PBEsol+U predicts that Cs1 K2 P2 Rb1 Zn1 (#160) has a hole conductivity effective mass (directional harmonic mean) of 1.481 m_e.

PET-OMAD-S (machine-learned potential) gives Al1 As4 N1 Sb4 (#82) (uniaxial strain ε = -0.5% along [110]) (remark: doubtful: the cells may differ in a second way, such as a distortion that only some of them made, so their differences needn't come from the stated change) an average volume per atom of 23.8 Å^3/atom.